Relaxed structures from a DFT study of interstitial O near the interface of amorphous HfO2 on amorphous SiO2

They can include metastable forms and reference structures, such as a clean host or a free molecule. Learned potentials proposed many of the starting structures, and made any amorphous part.

A periodic cell (Hf40O151Si35, charge -1, net moment 1 μB), relaxed in HSE06:
226
Lattice="11 0 0 0 11 0 0 0 24.3671" pbc="T T T"
O 7.079 3.715 0.064
Si 8.047 2.413 0.18
Hf 8.143 7.323 0.164
Hf 3.373 10.774 0.175
O 1.411 3.182 0.482
O 0.868 8.725 0.489
O 9.145 5.537 0.576
O 7.067 1.304 0.921
Hf 4.369 7.602 0.882
O 9.397 2.765 1.047
Hf 10.832 4.561 1.038
O 6.244 8.103 1.139
O 1.657 0.293 1.21
O 9.101 8.847 1.288
Hf 10.821 10.346 1.291
Hf 7.289 10.111 1.396
O 3.999 0.938 1.84
O 3.504 9.297 1.843
O 9.067 0.189 1.937
Hf 2.239 2.077 2.103
O 0.734 5.881 2.247
O 8.345 6.543 2.191
O 4.208 3.411 2.532
O 3.486 6.718 2.479
Hf 5.692 1.988 2.687
O 0.222 1.468 2.941
O 0.174 9.072 2.917
O 5.859 10.828 2.905
Hf 9.265 1.907 3.043
O 7.415 3.05 2.98
O 9.835 4.205 3.149
Hf 1.621 7.627 3.195
O 7.541 9.132 3.21
Hf 9.266 8.165 3.272
O 1.556 3.505 3.38
Hf 7.912 4.994 3.45
Hf 3.762 10.468 3.46
Hf 4.019 5.105 3.685
O 5.979 5.485 3.77
O 2.571 1.009 3.933
O 8.177 0.611 4.311
Hf 0.385 5.004 4.301
O 10.88 7.084 4.345
O 2.756 8.787 4.433
O 5.351 1.735 4.614
O 2.183 6.004 4.598
O 8.303 6.717 4.63
Hf 6.718 10.06 4.792
Hf 1.111 1.989 4.961
O 9.999 2.346 5.144
O 9.223 9.116 5.246
O 4.724 10.168 5.171
O 3.866 3.909 5.342
O 7.668 4.428 5.539
O 6.133 8.17 5.477
O 4.449 6.317 5.61
O 0.278 0.178 5.652
O 1.26 3.879 5.802
Hf 6.527 6.243 5.84
Hf 9.191 0.338 6.014
O 10.186 5.312 6.021
Hf 4.106 8.389 6.102
Hf 9.745 7.334 6.155
Hf 4.444 2.21 6.313
O 2.421 1.652 6.603
Hf 9.166 3.61 6.617
Hf 2.736 5.176 6.573
O 7.292 10.667 6.649
O 8.389 1.83 7.129
O 0.436 8.056 7.095
O 8.061 6.839 7.184
Hf 0.807 10.085 7.188
O 2.758 9.714 7.334
O 4.876 0.562 7.513
O 3.149 7.033 7.466
O 5.904 2.88 7.583
O 9.799 10.323 7.726
O 3.41 3.702 7.941
O 5.064 8.751 7.886
O 0.002 3.073 8.009
O 1.243 5.526 8.038
O 5.849 5.771 8.067
Hf 6.769 0.97 8.179
Hf 1.833 2.251 8.473
O 8.809 4.245 8.525
O 0.875 0.471 8.654
Hf 1.646 7.439 8.753
Hf 4.014 10.338 8.915
Hf 7.809 6.037 9.016
Hf 5.108 4.001 9.223
Hf 10.836 4.647 9.262
O 9.794 6.481 9.339
Hf 4.883 7.375 9.323
O 3.315 1.274 9.489
O 8.421 1.114 9.615
O 0.409 8.96 9.576
O 6.092 10.449 9.563
O 3.171 8.491 9.658
Hf 10.09 10.807 9.693
O 6.908 7.593 9.833
O 3.829 5.771 9.924
O 5.959 2.201 10.036
O 6.86 4.614 10.201
O 1.393 3.552 10.273
Hf 7.981 2.905 10.539
O 1.097 6.304 10.504
O 9.053 9.276 10.629
O 9.846 3.693 10.9
Hf 10.428 7.707 10.909
O 3.984 3.63 10.999
Hf 7.045 9.366 10.964
O 10.823 0.912 11.111
O 3.892 10.588 11.25
O 5.114 8.342 11.285
Hf 4.205 1.665 11.364
Hf 2.606 5.077 11.427
Hf 0.285 2.61 11.875
O 9.007 6.664 11.936
Si 4.178 9.316 12.195
O 7.331 10.887 12.152
O 2.374 1.87 12.331
O 7.852 2.431 12.404
O 0.356 7.981 12.597
O 5.432 1.568 12.89
Si 6.995 1.195 13.019
O 1.039 4.359 12.95
O 3.498 5.92 12.985
O 7.275 8.227 12.978
O 2.931 8.717 13.024
Si 8.415 7.091 13.346
O 5.213 9.753 13.399
Si 1.847 1.435 13.831
O 0.329 1.937 13.767
O 1.929 10.864 14.011
Si 0.066 7.65 14.135
Si 6.173 8.693 14.132
O 9.654 4.175 14.249
O 7.732 5.895 14.182
Si 4.337 6.064 14.346
O 9.465 7.843 14.333
Si 0.249 4.585 14.391
O 5.373 7.33 14.395
Si 2.312 9.37 14.385
O 7.449 0.934 14.55
O 5.085 4.639 14.581
O 0.422 6.167 14.612
O 2.807 2.162 14.884
O 1.004 8.647 14.979
Si 8.423 4.778 15.136
O 7.056 9.409 15.283
O 3.417 9.368 15.56
O 7.233 3.832 15.73
O 3.487 6.316 15.72
Si 7.676 10.877 15.722
O 0.724 3.92 15.783
Si 5.618 3.942 15.946
O 9.222 10.945 16.229
O 4.95 2.495 16.259
Si 3.404 2.038 16.375
O 9.163 5.448 16.4
O 0.317 1.482 16.824
O 3.118 0.563 16.934
O 6.845 0.31 17.026
Si 3.385 9.992 17.047
Si 0.902 2.994 17.087
O 5.091 4.862 17.19
Si 4.224 6.243 17.169
O 2.503 2.974 17.344
Si 10.026 0.696 17.43
O 5.335 7.392 17.409
O 4.792 9.878 17.743
Si 8.952 5.745 17.963
O 2.389 9.125 17.965
O 9.174 1.847 18.219
O 7.636 6.591 18.153
Si 6.202 10.418 18.185
O 3.116 6.523 18.309
O 0.167 3.519 18.436
O 10.208 6.579 18.502
O 7.044 9.078 18.523
Si 6.465 7.565 18.554
O 10.408 10.609 18.565
O 8.721 4.371 18.766
Si 2.622 7.912 19.023
Si 9.707 3.139 19.052
O 6.033 0.337 19.474
O 1.23 7.635 19.707
Si 10.697 7.253 19.879
O 5.932 7.152 20.022
Si 9.935 10.228 20.075
O 3.669 8.388 20.169
O 9.888 8.623 20.197
O 8.472 10.822 20.39
Si 7.072 0.564 20.671
O 9.712 2.902 20.662
O 7.253 2.15 20.8
O 10.54 6.18 21.074
Si 4.76 7.575 21.059
O 10.974 10.899 21.116
Si 8.406 2.904 21.637
O 3.998 6.287 21.658
O 7.893 4.38 22.016
O 6.388 10.986 21.99
O 5.437 8.536 22.183
O 1.06 1.865 22.522
O 1.128 7.559 22.521
Si 0.498 0.331 22.577
O 5.298 4.261 22.631
Si 10.806 6.563 22.639
O 2.725 4.066 22.686
Si 3.955 5.146 22.829
O 1.797 10.29 22.894
O 8.587 2.085 23.034
Si 6.19 9.741 22.969
Si 6.764 4.687 23.156
O 9.558 7.404 23.155
Si 2.132 2.735 23.397
Si 1.668 8.697 23.484
O 0.168 5.293 23.577
O 6.782 6.224 23.551
O 7.559 9.342 23.717
O 10.502 0.027 23.775
O 3.267 1.679 23.839
O 3.258 8.639 23.816
O 3.95 5.923 24.236
O 5.337 10.32 24.238

A periodic cell (Hf40O151Si35, charge -2), relaxed in HSE06:
226
Lattice="11 0 0 0 11 0 0 0 24.3671" pbc="T T T"
O 7.041 3.427 0.074
Si 8.187 2.269 0.225
Hf 8.171 7.318 0.18
Hf 3.321 10.878 0.244
O 0.909 8.753 0.418
O 1.505 3.222 0.484
O 8.882 5.25 0.826
Hf 10.721 4.553 0.931
Hf 4.261 7.626 0.904
O 7.437 1.045 1.044
O 9.527 2.68 1.075
O 6.145 8.075 1.211
Hf 10.88 10.373 1.217
O 1.643 0.469 1.28
O 9.005 9.31 1.273
Hf 7.042 9.959 1.415
O 4.023 1.026 1.847
O 3.464 9.355 1.833
O 8.502 7.076 2.144
Hf 2.443 2.407 2.204
O 0.636 5.831 2.17
O 4.49 3.381 2.521
O 3.444 6.753 2.508
O 10.034 0.401 2.668
Hf 5.834 1.949 2.821
O 0.273 9.037 2.821
O 7.473 3.118 2.87
Hf 8.003 5.253 2.854
O 5.716 10.783 2.924
O 2.302 4.17 3.141
Hf 9.311 2.108 3.204
O 0.497 2.616 3.253
O 9.697 4.313 3.28
Hf 1.591 7.574 3.254
Hf 9.349 8.449 3.323
O 7.528 9.285 3.276
Hf 3.643 10.509 3.47
O 6.103 5.507 3.589
Hf 4.037 5.099 3.667
O 2.513 1.129 3.925
Hf 0.499 4.84 4.129
O 8.021 0.739 4.337
O 10.828 7.051 4.261
O 2.713 8.81 4.421
O 8.316 6.644 4.498
O 5.39 1.69 4.714
O 2.095 6.094 4.745
Hf 6.575 10.155 4.825
Hf 1.076 1.861 5.137
O 9.959 2.24 5.244
O 4.582 10.213 5.201
O 9.291 9.108 5.303
O 3.981 3.933 5.386
O 6.095 8.237 5.429
O 4.484 6.334 5.48
Hf 6.603 6.207 5.567
O 0.259 0.083 5.729
O 1.368 3.779 5.661
O 7.47 4.375 5.813
Hf 9.132 0.299 6.005
O 10.232 5.179 5.966
Hf 9.78 7.164 6.061
Hf 4.109 8.363 6.072
Hf 4.458 2.233 6.399
Hf 2.752 5.165 6.532
Hf 9.05 3.604 6.607
O 2.462 1.606 6.677
O 7.249 10.647 6.667
O 8.053 6.783 7.081
O 0.408 7.941 7.086
O 8.373 1.781 7.181
Hf 0.704 9.961 7.293
O 2.679 9.646 7.392
O 4.872 0.536 7.548
O 3.207 6.98 7.457
O 5.909 2.84 7.69
O 9.721 10.348 7.782
O 5.04 8.743 7.88
O 0.058 3.038 8.011
O 3.414 3.666 7.962
O 1.27 5.477 8.022
Hf 6.766 0.94 8.223
O 5.779 5.747 8.174
Hf 1.839 2.206 8.531
O 8.826 4.207 8.547
O 0.853 0.435 8.707
Hf 1.684 7.384 8.731
Hf 7.775 6.001 8.914
Hf 3.983 10.298 8.914
Hf 10.838 4.616 9.242
Hf 5.096 4.005 9.264
O 9.765 6.442 9.332
Hf 4.901 7.348 9.309
O 3.323 1.233 9.531
O 0.406 8.916 9.505
O 6.095 10.408 9.583
O 8.414 1.114 9.67
O 3.178 8.448 9.682
Hf 10.058 10.832 9.73
O 6.941 7.572 9.808
O 3.792 5.773 9.951
O 5.954 2.18 10.119
O 6.876 4.604 10.215
O 1.395 3.53 10.299
O 1.078 6.274 10.482
Hf 7.979 2.917 10.567
O 9.07 9.262 10.646
O 9.858 3.675 10.915
Hf 10.424 7.675 10.866
O 3.978 3.618 11.035
Hf 7.055 9.329 10.959
O 10.82 0.888 11.175
O 5.141 8.309 11.306
O 3.905 10.562 11.27
Hf 4.232 1.644 11.376
Hf 2.593 5.062 11.421
Hf 0.289 2.599 11.895
O 9.04 6.65 11.965
Si 4.199 9.288 12.2
O 7.324 10.861 12.157
O 2.382 1.861 12.345
O 7.849 2.419 12.434
O 0.367 7.98 12.562
O 5.428 1.539 12.934
Si 6.994 1.171 13.022
O 1.035 4.351 12.967
O 3.495 5.914 12.977
O 7.285 8.211 12.993
O 2.949 8.7 13.041
Si 8.441 7.095 13.36
O 5.218 9.729 13.422
Si 1.865 1.439 13.843
O 0.343 1.927 13.797
Si 0.081 7.664 14.1
Si 6.18 8.667 14.141
O 1.985 10.871 14.052
O 7.756 5.91 14.215
O 9.654 4.158 14.266
Si 4.331 6.051 14.33
O 9.486 7.875 14.332
Si 0.245 4.593 14.394
O 5.38 7.303 14.409
Si 2.345 9.366 14.395
O 7.453 0.908 14.555
O 5.077 4.625 14.579
O 0.405 6.177 14.599
O 2.807 2.195 14.899
O 1.023 8.646 14.961
Si 8.427 4.768 15.147
O 7.053 9.379 15.306
O 3.44 9.35 15.588
O 7.225 3.836 15.744
O 3.459 6.302 15.691
Si 7.653 10.859 15.731
O 0.731 3.951 15.795
Si 5.609 3.947 15.952
O 4.935 2.51 16.3
O 9.19 10.947 16.261
Si 3.386 2.049 16.39
O 9.178 5.412 16.421
O 0.282 1.514 16.828
O 3.09 0.564 16.92
O 6.791 0.301 17.015
Si 0.881 3.019 17.094
Si 4.185 6.251 17.141
Si 3.366 9.996 17.063
O 5.085 4.893 17.181
Si 9.998 0.724 17.436
O 2.48 2.97 17.371
O 5.256 7.439 17.392
O 4.732 9.921 17.846
O 2.345 9.12 17.949
Si 8.896 5.757 17.96
O 7.555 6.585 18.052
O 9.144 1.874 18.229
Si 6.175 10.439 18.208
O 3.06 6.503 18.271
O 0.131 3.556 18.433
O 10.105 6.641 18.52
Si 6.417 7.577 18.511
O 7.012 9.084 18.515
O 10.402 10.638 18.564
O 8.68 4.401 18.8
Si 2.573 7.891 18.989
Si 9.677 3.169 19.061
O 6.057 0.376 19.489
O 1.182 7.613 19.67
Si 10.644 7.293 19.884
O 5.909 7.143 19.979
O 3.62 8.344 20.139
Si 9.943 10.281 20.08
O 9.886 8.679 20.232
O 8.479 10.859 20.397
Si 7.076 0.579 20.706
O 9.705 2.926 20.667
O 7.252 2.16 20.882
Si 4.727 7.548 21.016
O 10.473 6.237 21.089
O 10.991 10.973 21.087
O 4.024 6.239 21.623
Si 8.441 2.893 21.694
O 6.402 10.954 22.006
O 7.924 4.35 22.135
O 5.375 8.533 22.123
O 1.065 1.923 22.517
O 1.165 7.574 22.472
Si 0.505 0.394 22.558
O 2.742 4.079 22.65
Si 10.856 6.575 22.638
O 5.316 4.253 22.713
Si 3.968 5.143 22.835
O 1.79 10.34 22.859
O 8.703 2.035 23.048
Si 6.129 9.698 22.953
Si 6.787 4.571 23.293
O 9.66 7.387 23.306
Si 2.166 2.756 23.398
Si 1.705 8.741 23.421
O 0.162 5.266 23.514
O 10.486 0.092 23.733
O 3.323 1.686 23.733
O 7.453 9.161 23.675
O 6.813 6.098 23.756
O 3.279 8.69 23.779
O 3.913 5.959 24.217
O 5.323 10.319 24.243

A periodic cell (Hf40O150Si35), relaxed in r2SCAN:
225
Lattice="11 0 0 0 11 0 0 0 24.3671" pbc="T T T"
O 7.274 3.876 0.132
Hf 8.042 7.5 0.143
Si 8.17 2.509 0.218
Hf 3.359 10.818 0.225
O 1.498 3.142 0.432
O 0.962 8.745 0.578
O 7.157 1.396 0.92
Hf 4.357 7.643 0.923
O 9.507 2.897 1.1
O 1.621 0.417 1.249
O 6.234 8.158 1.155
Hf 10.838 10.368 1.232
Hf 0.104 4.471 1.281
O 9.126 8.95 1.252
Hf 7.346 10.248 1.419
O 4.005 0.988 1.864
O 8.528 6.443 1.877
O 3.483 9.355 1.909
O 9.181 0.318 1.964
Hf 2.291 2.203 2.18
O 0.502 6.213 2.257
O 4.216 3.41 2.531
O 3.417 6.781 2.48
Hf 5.724 2.023 2.721
O 1.621 4.056 2.837
O 5.903 10.867 2.9
O 7.46 3.082 2.987
O 0.137 9.206 2.953
O 0.335 1.829 3.096
Hf 9.282 1.995 3.136
O 9.846 4.266 3.191
Hf 1.611 7.776 3.183
Hf 9.309 8.142 3.192
O 7.605 9.151 3.154
Hf 7.881 5.097 3.281
Hf 3.779 10.554 3.515
Hf 3.936 5.133 3.634
O 5.937 5.514 3.643
O 2.591 1.144 4.005
O 8.183 0.63 4.319
Hf 0.351 5.167 4.298
O 10.893 7.234 4.437
O 8.322 6.702 4.484
O 2.743 8.903 4.47
O 5.335 1.764 4.617
O 2.162 6.107 4.611
Hf 6.777 10.017 4.791
Hf 1.036 1.893 5.112
O 9.944 2.305 5.213
O 4.779 10.19 5.182
O 3.835 3.924 5.291
O 9.094 9.129 5.252
O 6.133 8.141 5.413
O 7.623 4.441 5.473
O 1.264 3.864 5.565
O 4.434 6.314 5.573
O 0.242 0.115 5.735
Hf 6.496 6.203 5.782
O 10.164 5.347 6.022
Hf 9.144 0.344 6.074
Hf 4.106 8.406 6.088
Hf 9.717 7.398 6.164
Hf 4.411 2.241 6.324
Hf 2.728 5.2 6.54
Hf 9.093 3.648 6.584
O 2.401 1.659 6.665
O 7.25 10.674 6.662
O 8.011 6.823 7.116
O 0.402 8.041 7.123
O 8.337 1.858 7.154
O 2.734 9.74 7.344
Hf 0.768 10.053 7.323
O 3.142 7.042 7.439
O 4.847 0.585 7.509
O 5.877 2.914 7.568
O 9.728 10.314 7.781
O 0.017 3.099 7.923
O 3.389 3.722 7.912
O 5.059 8.763 7.862
O 1.238 5.511 7.987
O 5.816 5.78 8.035
Hf 6.728 0.998 8.194
Hf 1.811 2.258 8.537
O 8.785 4.248 8.505
O 0.81 0.51 8.726
Hf 1.649 7.41 8.761
Hf 4.006 10.345 8.923
Hf 7.787 6.056 8.975
Hf 5.079 4.026 9.215
Hf 10.813 4.647 9.221
O 9.778 6.497 9.286
Hf 4.876 7.382 9.306
O 3.311 1.274 9.493
O 0.415 8.963 9.547
O 8.399 1.148 9.634
O 3.164 8.493 9.645
O 6.074 10.459 9.567
Hf 10.018 10.843 9.749
O 6.906 7.616 9.8
O 3.79 5.791 9.906
O 5.939 2.222 10.023
O 6.832 4.652 10.184
O 1.363 3.542 10.26
Hf 7.957 2.948 10.543
O 1.069 6.278 10.474
O 9.038 9.269 10.65
O 9.833 3.712 10.879
Hf 10.415 7.702 10.89
O 3.961 3.642 10.992
Hf 7.023 9.367 10.98
O 10.772 0.907 11.186
O 5.101 8.333 11.277
O 3.873 10.588 11.253
Hf 4.189 1.671 11.372
Hf 2.584 5.079 11.44
Hf 0.255 2.624 11.899
O 9 6.651 11.916
O 7.336 10.919 12.124
Si 4.171 9.313 12.197
O 2.357 1.885 12.32
O 7.833 2.472 12.409
O 0.378 7.946 12.565
O 5.421 1.578 12.889
O 1.033 4.371 12.949
Si 6.992 1.214 13.014
O 3.481 5.917 12.991
O 7.273 8.227 12.966
O 2.942 8.702 13.047
Si 8.418 7.09 13.334
O 5.227 9.762 13.383
Si 1.86 1.446 13.836
O 0.333 1.933 13.785
O 2.004 10.877 14.026
Si 0.083 7.654 14.117
Si 6.171 8.688 14.13
O 7.734 5.915 14.202
O 9.657 4.197 14.253
O 9.48 7.853 14.302
Si 0.256 4.6 14.404
Si 4.325 6.062 14.356
O 5.36 7.33 14.384
Si 2.339 9.371 14.411
O 7.45 0.937 14.537
O 5.083 4.64 14.589
O 0.446 6.18 14.631
O 2.822 2.194 14.877
O 0.997 8.675 14.96
Si 8.431 4.796 15.157
O 7.052 9.4 15.282
O 3.429 9.324 15.606
O 7.243 3.842 15.745
O 3.485 6.322 15.738
Si 7.654 10.879 15.717
O 0.726 3.903 15.781
Si 5.624 3.948 15.959
O 9.193 10.935 16.242
O 4.961 2.497 16.271
Si 3.414 2.034 16.371
O 9.179 5.459 16.429
O 0.31 1.448 16.843
O 3.127 0.547 16.905
O 6.779 0.325 16.991
Si 0.9 2.97 17.084
Si 3.378 9.976 17.088
O 5.102 4.874 17.205
Si 4.239 6.26 17.183
Si 10.018 0.651 17.448
O 2.501 2.951 17.351
O 5.364 7.408 17.4
O 4.761 9.88 17.85
Si 8.955 5.715 18.004
O 2.362 9.124 18.014
O 7.663 6.602 18.199
Si 6.199 10.439 18.189
O 9.179 1.788 18.277
O 3.147 6.543 18.345
O 0.154 3.515 18.419
O 7.079 9.108 18.489
O 10.224 6.484 18.618
Si 6.491 7.596 18.551
O 10.372 10.519 18.557
O 8.684 4.318 18.765
Si 9.71 3.116 19.058
Si 2.615 7.91 19.075
O 6.092 0.368 19.479
O 1.244 7.582 19.796
O 5.95 7.224 20.032
Si 10.711 7.184 19.983
Si 9.939 10.168 20.086
O 3.65 8.402 20.235
O 9.895 8.562 20.278
O 8.493 10.776 20.468
Si 7.113 0.58 20.689
O 9.782 2.925 20.677
O 7.333 2.162 20.821
Si 4.785 7.615 21.088
O 0.026 10.864 21.07
O 10.561 6.134 21.217
Si 8.479 2.933 21.649
O 4.087 6.295 21.709
O 6.372 0.069 22.015
O 7.932 4.409 22.003
O 5.458 8.592 22.215
Si 0.524 0.308 22.533
O 1.103 1.838 22.484
O 2.766 4.081 22.689
O 5.352 4.247 22.739
O 1.164 7.449 22.681
Si 10.808 6.498 22.789
Si 4.006 5.153 22.875
O 1.797 10.251 22.911
Si 6.158 9.832 22.992
O 8.677 2.155 23.073
Si 6.834 4.722 23.163
Si 2.196 2.701 23.345
O 9.571 7.352 23.313
O 6.853 6.269 23.521
Si 1.712 8.674 23.535
O 10.495 0.007 23.715
O 3.341 1.636 23.734
O 7.553 9.444 23.735
O -0.001 5.266 23.836
O 3.307 8.657 23.843
O 3.986 5.939 24.287
O 5.334 10.395 24.287
